DFT results

With HSE06, we obtain for ZrTi3N4 in I4/mmm (remark: doubtful: it includes the strain energy of another functional's geometry) a formation energy of -1.77 eV per atom.
Measurements on Ba3Sb2 (phase not stated) find a formation enthalpy of -733 kJ/mol, or -1.52 eV/atom. Calculations on Ba3Sb2 in P-3m1 with LDA yield a formation energy of -1.04 eV per atom.
Calculations on ScZr2Al6 in P6/mmm with r2SCAN yield a formation energy of -0.51 eV per atom.
Calculations on NbTi2CN2 in Amm2 with r2SCAN yield a formation energy of -1.03 eV per atom.
Calculations on Th3Te3H3IBr2 in Cm with r2SCAN+rVV10 yield a formation energy of -1.44 eV per atom.
With HSE06, we obtain for HfWS2Te2 in P3m1 (remark: doubtful: it includes the strain energy of another functional's geometry) a formation energy of -0.71 eV per atom.
With r2SCAN, we obtain for Na4H4TeSSe2 in Cm a formation energy of -0.67 eV per atom.
With MS1, we obtain for TiIr2Ga in I4/mmm a formation energy of -0.85 eV per atom.
With r2SCAN+D3(BJ)-ATM+SOC, we obtain for Ti2W2C3 in Imm2 a formation energy of -0.53 eV per atom.
Calculations on GaAl4N2As3 in I-4m2 with HSE06 yield a formation energy of -0.57 eV per atom.
Calculations on Cr2RhAu5 in I4/mmm with PBEsol yield a formation energy of 0.11 eV per atom.
With r2SCAN, we obtain for BaMgCu2Al2 in P-3m1 a formation energy of -0.21 eV per atom.
Calculations on Mo2SiGe3 in Amm2 with r2SCAN yield a formation energy of -0.17 eV per atom.
With mBEEF, we obtain for Hf3SnSe6Te2 in P2/m (remark: doubtful: it includes the strain energy of another functional's geometry) a formation energy of -1.00 eV per atom.
Calculations on double perovskite Cs2LiLuCl6 with rSCAN (remark: doubtful: it includes the strain energy of another functional's geometry) yield a formation energy of -2.42 eV per atom.
Calculations on MnCu5 in Cmmm with AM05 (remark: doubtful: it includes the strain energy of another functional's geometry) yield a formation energy of 0.11 eV per atom.
With PBEsol, we obtain for NaSrAs in F-43m a formation energy of -0.84 eV per atom.
With HSE06, we obtain for SrCaSb2O4Cl2 in Amm2 a formation energy of -2.12 eV per atom.
With LDA, we obtain for VTaCSe2 in P3m1 a formation energy of -0.77 eV per atom.
Calculations on In4P2AsSb in R3m with r2SCAN yield a formation energy of -0.30 eV per atom.
Calculations on Mg2Ge2PBi3 in C2 with MS2 (remark: doubtful: it includes the strain energy of another functional's geometry) yield a formation energy of 0.00 eV per atom.
With PBEsol, we obtain for Ti4NiPt3Ge4 in P-43m a formation energy of -0.84 eV per atom.
With SevenNet-l3i5 (machine-learned potential), we obtain for LaYCu2O4 in P-6m2 (2 + 2 superlattice) a formation energy of -2.34 eV per atom.
Calculations on WNi2 in P6/mmm with RPA@r2SCAN yield a formation energy of 0.03 eV per atom.
Calculations on NaLi3O2 in Pn-3m with LDA yield a formation energy of -1.82 eV per atom.
Calculations on Ca2Ru in Fm-3m with r2SCAN yield a formation energy of 0.46 eV per atom.
With r2SCAN+rVV10, we obtain for BaSrMo2O8 in Pm (remark: doubtful: it includes the strain energy of another functional's geometry) a formation energy of -2.74 eV per atom.
With WC, we obtain for LiHfRhGe in F-43m a formation energy of -0.74 eV per atom.
With r2SCAN+D3(BJ), we obtain for RbAuH2 in R-3m a formation energy of -0.25 eV per atom.
With r2SCAN, we obtain for RuRh2Ag in P4/mmm a formation energy of 0.12 eV per atom.
With HSE06, we obtain for Cd4STeSe2 in Pc a formation energy of -0.72 eV per atom.
Calculations on TaW2Ge6 in C222 with r2SCAN yield a formation energy of 0.08 eV per atom.